compound & symmetry & functional & result \\
\hline
Cu4Ag3 & C2/m & r2SCAN & ρλ along the worst axis 9.26 ×10⁻¹⁶ Ω m² \\
C$_{14}$H$_{28}$Eu$_{2}$N$_{4}$O$_{24}$ & P$\bar{1}$ & r2SCAN+rVV10 & bulk modulus K 25 GPa \\
Cu$_{3}$GeLa & Cmcm & r2SCAN & average Bader volume of La 21.4 Å³; average Bader volume of Cu 15.5 Å³; average Bader volume of Ge 20.4 Å³ \\
MgNi2TeO6 & P21/c & r2SCAN+U & Néel transition temperature 15 K; mean-field estimate of the ordering temperature 25 K; Curie–Weiss θ -16 K; magnon bandwidth W 7.2 meV; maximum magnon velocity 2.9 km s⁻¹; lowest magnon velocity 0.89 km s⁻¹ \\
Ni5SnS2 & I4/mmm & r2SCAN+rVV10 & average QTAIM charge of Ni 0.10 e; average QTAIM charge of Sn 0.57 e; average QTAIM charge of S -0.52 e \\
AuNbTa$_{2}$ & P4/mmm & r2SCAN & ε″ (interband, 3 eV) 16; ε″ (interband, 5 eV) 13 \\
TaAl12 & Im-3 & r2SCAN & elastic constant C$_{11}$ 133 GPa; elastic constant C$_{12}$ 58.5 GPa; elastic constant C$_{44}$ 23.3 GPa \\
neodymium dioxymonocyanamide (Nd$_{2}$O$_{2}$(CN$_{2}$)) & P$\bar{3}$m1 & r2SCAN & average QTAIM charge of Nd 2.19 e; average QTAIM charge of C 1.73 e; average QTAIM charge of O -1.40 e; average QTAIM charge of N -1.65 e \\